Relaxed structures from a DFT study of Hf(CpH)CpCl adsorbed on Hf/N-terminated HfN(100)

They can include metastable forms and reference structures, such as a clean host or a free molecule. Learned potentials proposed many of the starting structures, and made any amorphous part.

A slab (C10ClH11Hf61N60), relaxed in rev-vdW-DF2 with the first 60 atoms held:
143
Lattice="13.205 0 0 -6.2141 11.6514 0 0 0 25" pbc="T T F"
N 0.01 0 6
Hf 8.166 0.388 6
N 3.117 0.777 6
Hf 11.273 1.165 6
N 6.224 1.554 6
Hf 1.175 1.942 6
N 9.331 2.33 6
Hf 4.282 2.719 6
N -0.767 3.107 6
Hf 7.389 3.495 6
N 2.34 3.884 6
Hf 10.496 4.272 6
N 5.447 4.661 6
Hf 0.398 5.049 6
N 8.554 5.437 6
Hf 3.505 5.826 6
N -1.544 6.214 6
Hf 6.613 6.603 6
N 1.563 6.991 6
Hf -3.485 7.379 6
N 4.671 7.768 6
Hf -0.378 8.156 6
N 7.778 8.544 6
Hf 2.729 8.933 6
N -2.32 9.321 6
Hf 5.836 9.71 6
N 0.787 10.098 6
Hf -4.262 10.486 6
N 3.894 10.875 6
Hf -1.155 11.263 6
Hf 0.01 0 8.265
N 8.166 0.388 8.265
Hf 3.117 0.777 8.265
N 11.273 1.165 8.265
Hf 6.224 1.554 8.265
N 1.175 1.942 8.265
Hf 9.331 2.33 8.265
N 4.282 2.719 8.265
Hf -0.767 3.107 8.265
N 7.389 3.495 8.265
Hf 2.34 3.884 8.265
N 10.496 4.272 8.265
Hf 5.447 4.661 8.265
N 0.398 5.049 8.265
Hf 8.554 5.437 8.265
N 3.505 5.826 8.265
Hf -1.544 6.214 8.265
N 6.613 6.603 8.265
Hf 1.563 6.991 8.265
N -3.485 7.379 8.265
Hf 4.671 7.768 8.265
N -0.378 8.156 8.265
Hf 7.778 8.544 8.265
N 2.729 8.933 8.265
Hf -2.32 9.321 8.265
N 5.836 9.71 8.265
Hf 0.787 10.098 8.265
N -4.262 10.486 8.265
Hf 3.894 10.875 8.265
N -1.155 11.263 8.265
Hf 8.189 0.396 10.508
Hf 1.155 1.939 10.532
Hf 4.281 2.723 10.524
Hf 7.402 3.488 10.533
Hf 10.498 4.248 10.518
Hf 0.392 5.034 10.525
Hf 3.507 5.827 10.523
Hf 6.608 6.599 10.524
Hf -3.482 7.375 10.525
Hf -0.375 8.153 10.523
Hf 2.739 8.946 10.534
Hf 5.827 9.724 10.534
Hf -4.277 10.493 10.534
Hf -1.153 11.259 10.523
N 0.004 0.004 10.559
N 3.113 0.778 10.559
N 6.231 1.548 10.562
N 9.335 2.329 10.591
N -0.77 3.105 10.581
N 2.335 3.881 10.569
N 5.451 4.657 10.566
N 8.56 5.429 10.571
N -1.544 6.203 10.566
N 1.565 6.988 10.575
N 4.671 7.773 10.573
N 7.775 8.543 10.558
N -2.326 9.321 10.566
N 0.795 10.105 10.561
N 3.9 10.883 10.611
Hf 11.28 1.167 10.672
N 8.138 0.39 12.721
Hf 3.136 0.782 12.702
Hf 6.203 1.55 12.7
Hf 2.357 3.886 12.711
Hf 5.447 4.656 12.717
Hf 8.55 5.444 12.712
Hf -1.546 6.224 12.71
Hf 1.564 6.996 12.716
Hf 4.677 7.752 12.721
Hf 7.778 8.517 12.7
Hf -2.318 9.315 12.714
Hf 0.762 10.087 12.702
N 1.205 1.951 12.825
Hf -0.748 3.146 12.846
N 7.377 3.497 12.843
N 10.477 4.286 12.774
N 0.417 5.074 12.804
N 5.843 9.677 12.829
N -4.232 10.467 12.818
Hf -6.164 11.621 12.778
N 11.287 1.168 12.931
Hf 9.309 2.335 12.857
N 4.282 2.718 12.86
N 3.505 5.825 12.854
N 6.611 6.595 12.86
N -3.486 7.37 12.859
N -0.379 8.151 12.857
N 2.72 8.923 12.858
Hf 3.872 10.843 12.86
N -1.156 11.258 12.856
H -5.277 10.798 14.697
H 2.429 11.164 14.747
H 8.159 1.965 14.887
Hf 11.368 1.101 15.153
C 9.146 1.603 15.261
C 9.343 0.073 15.394
Cl -1.102 3.581 15.381
C -5.938 11.332 15.398
H 1.312 1.652 15.634
C 0.597 0.924 16.012
H 5.827 9.715 15.994
C 6.263 10.691 16.192
C 9.393 2.071 16.649
H 9.497 3.124 16.917
C 2.887 11.376 16.873
H 1.828 11.098 17.082
C -0.216 1.061 17.16
H 3.496 10.532 17.237
C 5.992 11.534 17.288
C 9.417 1.042 17.539
H -0.238 1.918 17.828
H 5.297 11.326 18.093
H 9.571 1.162 18.613

A slab (C10ClH11Hf61N60), relaxed in rev-vdW-DF2 with the first 60 atoms held:
143
Lattice="13.205 0 0 -6.2141 11.6514 0 0 0 25" pbc="T T F"
N 0.01 0 6
Hf 8.166 0.388 6
N 3.117 0.777 6
Hf 11.273 1.165 6
N 6.224 1.554 6
Hf 1.175 1.942 6
N 9.331 2.33 6
Hf 4.282 2.719 6
N -0.767 3.107 6
Hf 7.389 3.495 6
N 2.34 3.884 6
Hf 10.496 4.272 6
N 5.447 4.661 6
Hf 0.398 5.049 6
N 8.554 5.437 6
Hf 3.505 5.826 6
N -1.544 6.214 6
Hf 6.613 6.603 6
N 1.563 6.991 6
Hf -3.485 7.379 6
N 4.671 7.768 6
Hf -0.378 8.156 6
N 7.778 8.544 6
Hf 2.729 8.933 6
N -2.32 9.321 6
Hf 5.836 9.71 6
N 0.787 10.098 6
Hf -4.262 10.486 6
N 3.894 10.875 6
Hf -1.155 11.263 6
Hf 0.01 0 8.265
N 8.166 0.388 8.265
Hf 3.117 0.777 8.265
N 11.273 1.165 8.265
Hf 6.224 1.554 8.265
N 1.175 1.942 8.265
Hf 9.331 2.33 8.265
N 4.282 2.719 8.265
Hf -0.767 3.107 8.265
N 7.389 3.495 8.265
Hf 2.34 3.884 8.265
N 10.496 4.272 8.265
Hf 5.447 4.661 8.265
N 0.398 5.049 8.265
Hf 8.554 5.437 8.265
N 3.505 5.826 8.265
Hf -1.544 6.214 8.265
N 6.613 6.603 8.265
Hf 1.563 6.991 8.265
N -3.485 7.379 8.265
Hf 4.671 7.768 8.265
N -0.378 8.156 8.265
Hf 7.778 8.544 8.265
N 2.729 8.933 8.265
Hf -2.32 9.321 8.265
N 5.836 9.71 8.265
Hf 0.787 10.098 8.265
N -4.262 10.486 8.265
Hf 3.894 10.875 8.265
N -1.155 11.263 8.265
Hf 8.164 0.389 10.523
Hf 11.287 1.184 10.523
Hf 1.171 1.962 10.526
Hf 4.278 2.721 10.534
Hf 7.39 3.493 10.527
Hf 10.527 4.278 10.527
Hf 3.491 5.817 10.527
Hf 6.614 6.602 10.527
Hf -3.473 7.373 10.516
Hf -0.375 8.133 10.53
Hf 2.721 8.916 10.534
Hf 5.839 9.709 10.521
Hf -4.262 10.487 10.527
Hf -1.152 11.265 10.527
N 0.012 0.007 10.56
N 3.112 0.781 10.57
N 6.226 1.553 10.558
N 9.34 2.336 10.572
N -0.763 3.109 10.574
N 2.332 3.888 10.618
N 5.444 4.662 10.566
Hf 0.392 5.047 10.638
N 8.566 5.434 10.571
N -1.546 6.216 10.582
N 1.561 6.981 10.556
N 4.667 7.762 10.558
N 7.785 8.54 10.565
N -2.314 9.315 10.569
N 0.786 10.09 10.567
N 3.895 10.878 10.576
Hf 3.129 0.761 12.716
Hf 6.226 1.554 12.714
Hf 9.32 2.329 12.711
Hf 5.468 4.657 12.711
Hf 8.551 5.436 12.711
Hf 4.692 7.766 12.7
Hf 7.775 8.546 12.709
Hf -2.32 9.327 12.711
Hf 0.781 10.112 12.709
Hf 3.898 10.869 12.715
Hf -6.189 11.633 12.701
N 11.261 1.145 12.8
N 1.191 1.912 12.798
Hf 2.376 3.856 12.828
N 10.483 4.261 12.805
N 3.534 5.831 12.792
Hf 1.576 7.01 12.766
N -3.502 7.391 12.785
N -0.378 8.176 12.824
N 2.744 8.944 12.832
N 8.173 0.387 12.85
N 4.291 2.714 12.874
Hf -0.772 3.1 12.856
N 7.397 3.493 12.862
Hf -1.554 6.224 12.855
N 6.621 6.602 12.86
N 5.839 9.709 12.851
N -4.258 10.481 12.861
N -1.148 11.261 12.862
N 0.414 5.049 12.983
H -0.842 1.826 14.732
H 2.136 7.912 14.767
C -0.62 2.784 15.239
H 3.637 5.683 15.207
Hf 0.478 4.956 15.379
Cl -1.802 6.243 15.362
C 1.867 7.062 15.416
H 1.504 1.999 15.683
C 2.754 5.979 15.762
H 10.693 3.705 15.922
C 0.704 2.683 15.961
C 11.537 3.117 16.316
C 0.938 7.217 16.492
H 0.144 7.957 16.536
H 11.116 2.21 16.811
C 2.342 5.479 17.014
C 0.507 3.284 17.22
C -0.766 3.901 17.257
C 1.222 6.246 17.464
H 2.837 4.678 17.554
H 1.26 3.346 18.002
H -1.146 4.43 18.132
H 0.675 6.096 18.39

A slab (C10ClH11Hf61N60), relaxed in rev-vdW-DF2 with the first 60 atoms held:
143
Lattice="13.205 0 0 -6.2141 11.6514 0 0 0 25" pbc="T T F"
N 0.01 0 6
Hf 8.166 0.388 6
N 3.117 0.777 6
Hf 11.273 1.165 6
N 6.224 1.554 6
Hf 1.175 1.942 6
N 9.331 2.33 6
Hf 4.282 2.719 6
N -0.767 3.107 6
Hf 7.389 3.495 6
N 2.34 3.884 6
Hf 10.496 4.272 6
N 5.447 4.661 6
Hf 0.398 5.049 6
N 8.554 5.437 6
Hf 3.505 5.826 6
N -1.544 6.214 6
Hf 6.613 6.603 6
N 1.563 6.991 6
Hf -3.485 7.379 6
N 4.671 7.768 6
Hf -0.378 8.156 6
N 7.778 8.544 6
Hf 2.729 8.933 6
N -2.32 9.321 6
Hf 5.836 9.71 6
N 0.787 10.098 6
Hf -4.262 10.486 6
N 3.894 10.875 6
Hf -1.155 11.263 6
Hf 0.01 0 8.265
N 8.166 0.388 8.265
Hf 3.117 0.777 8.265
N 11.273 1.165 8.265
Hf 6.224 1.554 8.265
N 1.175 1.942 8.265
Hf 9.331 2.33 8.265
N 4.282 2.719 8.265
Hf -0.767 3.107 8.265
N 7.389 3.495 8.265
Hf 2.34 3.884 8.265
N 10.496 4.272 8.265
Hf 5.447 4.661 8.265
N 0.398 5.049 8.265
Hf 8.554 5.437 8.265
N 3.505 5.826 8.265
Hf -1.544 6.214 8.265
N 6.613 6.603 8.265
Hf 1.563 6.991 8.265
N -3.485 7.379 8.265
Hf 4.671 7.768 8.265
N -0.378 8.156 8.265
Hf 7.778 8.544 8.265
N 2.729 8.933 8.265
Hf -2.32 9.321 8.265
N 5.836 9.71 8.265
Hf 0.787 10.098 8.265
N -4.262 10.486 8.265
Hf 3.894 10.875 8.265
N -1.155 11.263 8.265
Hf 8.172 0.4 10.522
Hf 11.273 1.192 10.519
Hf 1.161 1.957 10.524
Hf 4.287 2.719 10.525
Hf 7.406 3.5 10.529
Hf 0.378 5.044 10.528
Hf 3.507 5.832 10.524
Hf 6.625 6.6 10.539
Hf -3.481 7.368 10.527
Hf -0.384 8.148 10.528
Hf 2.728 8.933 10.526
Hf 5.832 9.713 10.524
Hf -4.256 10.492 10.523
Hf -1.153 11.264 10.525
N 0.007 0.009 10.569
N 3.113 0.785 10.569
N 6.231 1.557 10.564
N 9.333 2.333 10.572
N -0.77 3.108 10.587
N 2.339 3.889 10.564
Hf 10.5 4.269 10.634
N 5.454 4.662 10.566
N 8.561 5.433 10.569
N -1.549 6.203 10.606
N 1.558 6.985 10.572
N 4.675 7.769 10.566
N 7.782 8.55 10.559
N -2.321 9.319 10.563
N 0.79 10.101 10.569
N 3.896 10.886 10.567
Hf 3.125 0.782 12.714
Hf 6.216 1.555 12.709
Hf 2.361 3.894 12.704
Hf 5.44 4.66 12.71
Hf 1.581 6.999 12.72
Hf 4.674 7.775 12.717
Hf 7.777 8.57 12.7
Hf -2.321 9.344 12.711
Hf 0.783 10.095 12.712
Hf 3.895 10.864 12.708
Hf -6.2 11.649 12.708
N 8.154 0.369 12.795
N 11.285 1.15 12.788
N 1.196 1.93 12.805
Hf 9.32 2.299 12.825
N 7.375 3.498 12.826
N 0.433 5.067 12.8
Hf 8.526 5.474 12.771
Hf -1.522 6.259 12.811
N 6.602 6.62 12.849
N -3.492 7.416 12.802
N 4.286 2.724 12.861
Hf -0.744 3.11 12.882
N 10.483 4.272 12.918
N 3.509 5.832 12.854
N -0.374 8.165 12.869
N 2.73 8.939 12.857
N 5.835 9.72 12.859
N -4.259 10.5 12.857
N -1.15 11.269 12.858
H 0.432 3.254 14.767
H 7.784 6.284 14.849
Hf 10.576 4.347 15.215
C -0.556 3.117 15.267
Cl 9.368 2.091 15.37
H -3.063 7.52 15.405
C 8.587 5.895 15.492
H 11.859 1.073 15.662
H 0.398 1.234 15.945
C -3.432 6.617 15.881
C -0.572 1.77 16.037
H -0.004 5.08 16.245
C -0.687 4.221 16.301
H 7.57 4.14 16.43
C 8.381 4.864 16.45
C -2.926 6.009 17.053
C 9.422 4.92 17.398
C -0.835 2.186 17.462
C -0.857 3.53 17.587
H -2.044 6.327 17.602
H 9.563 4.23 18.226
H 12.228 1.472 18.275
H -0.994 4.055 18.536

A slab (C10ClH11Hf61N60), relaxed in rev-vdW-DF2 with the first 60 atoms held:
143
Lattice="13.205 0 0 -6.2141 11.6514 0 0 0 25" pbc="T T F"
N 0.01 0 6
Hf 8.166 0.388 6
N 3.117 0.777 6
Hf 11.273 1.165 6
N 6.224 1.554 6
Hf 1.175 1.942 6
N 9.331 2.33 6
Hf 4.282 2.719 6
N -0.767 3.107 6
Hf 7.389 3.495 6
N 2.34 3.884 6
Hf 10.496 4.272 6
N 5.447 4.661 6
Hf 0.398 5.049 6
N 8.554 5.437 6
Hf 3.505 5.826 6
N -1.544 6.214 6
Hf 6.613 6.603 6
N 1.563 6.991 6
Hf -3.485 7.379 6
N 4.671 7.768 6
Hf -0.378 8.156 6
N 7.778 8.544 6
Hf 2.729 8.933 6
N -2.32 9.321 6
Hf 5.836 9.71 6
N 0.787 10.098 6
Hf -4.262 10.486 6
N 3.894 10.875 6
Hf -1.155 11.263 6
Hf 0.01 0 8.265
N 8.166 0.388 8.265
Hf 3.117 0.777 8.265
N 11.273 1.165 8.265
Hf 6.224 1.554 8.265
N 1.175 1.942 8.265
Hf 9.331 2.33 8.265
N 4.282 2.719 8.265
Hf -0.767 3.107 8.265
N 7.389 3.495 8.265
Hf 2.34 3.884 8.265
N 10.496 4.272 8.265
Hf 5.447 4.661 8.265
N 0.398 5.049 8.265
Hf 8.554 5.437 8.265
N 3.505 5.826 8.265
Hf -1.544 6.214 8.265
N 6.613 6.603 8.265
Hf 1.563 6.991 8.265
N -3.485 7.379 8.265
Hf 4.671 7.768 8.265
N -0.378 8.156 8.265
Hf 7.778 8.544 8.265
N 2.729 8.933 8.265
Hf -2.32 9.321 8.265
N 5.836 9.71 8.265
Hf 0.787 10.098 8.265
N -4.262 10.486 8.265
Hf 3.894 10.875 8.265
N -1.155 11.263 8.265
Hf 8.161 0.384 10.524
Hf 11.274 1.164 10.527
Hf 1.177 1.942 10.525
Hf 4.286 2.727 10.529
Hf 7.394 3.513 10.527
Hf 10.481 4.279 10.521
Hf 0.397 5.046 10.525
Hf 3.515 5.828 10.517
Hf -3.514 7.366 10.536
Hf -0.381 8.157 10.524
Hf 2.737 8.928 10.543
Hf 5.84 9.695 10.522
Hf -4.269 10.473 10.518
Hf -1.154 11.263 10.524
N 3.115 0.77 10.569
N 6.227 1.561 10.57
N 9.329 2.33 10.559
N -0.774 3.109 10.568
N 2.344 3.888 10.555
N 5.458 4.671 10.598
N 8.549 5.432 10.596
N -1.552 6.214 10.569
Hf 6.626 6.609 10.62
N 1.565 6.988 10.557
N 4.679 7.766 10.584
N 7.776 8.547 10.577
N -2.328 9.313 10.573
N 0.787 10.095 10.563
N 3.898 10.871 10.569
N -6.205 11.645 10.566
Hf 0.008 0.012 12.711
Hf 3.117 0.787 12.711
Hf 6.224 1.537 12.714
Hf 9.334 2.316 12.703
Hf -0.761 3.101 12.712
Hf 2.318 3.877 12.701
Hf -1.528 6.216 12.711
Hf 1.543 6.984 12.701
Hf -2.311 9.323 12.715
Hf 0.787 10.09 12.717
Hf 3.889 10.884 12.714
N 7.388 3.464 12.785
N 10.516 4.247 12.791
Hf 5.426 4.631 12.783
N 3.481 5.821 12.784
N -3.461 7.388 12.819
Hf 4.635 7.783 12.778
Hf 7.775 8.572 12.843
N 5.821 9.736 12.791
N -4.245 10.513 12.78
N 8.159 0.388 12.86
N 11.271 1.163 12.86
N 1.175 1.936 12.862
N 4.278 2.719 12.869
N 0.393 5.044 12.86
Hf 8.573 5.423 12.893
N 6.611 6.596 12.892
N -0.385 8.154 12.857
N 2.716 8.931 12.872
N -1.16 11.261 12.854
H 9.654 5.261 14.812
H 3.569 7.561 14.951
H 4.023 4.885 15.131
H 8.272 2.916 15.224
Hf 6.768 6.614 15.196
C 8.643 5.181 15.307
Cl 7.761 8.938 15.371
C 4.368 7.085 15.534
C 4.575 5.655 15.67
C 8.419 3.804 15.85
C 8.539 6.071 16.526
H 9.246 6.91 16.559
C 5.016 7.713 16.643
C 5.37 5.453 16.835
H 5.06 8.786 16.817
C 8.363 3.787 17.193
H 5.728 4.492 17.196
C 5.634 6.723 17.43
H 8.194 2.896 17.802
C 8.553 5.166 17.763
H 9.516 5.223 18.311
H 6.235 6.901 18.316
H 7.782 5.409 18.519
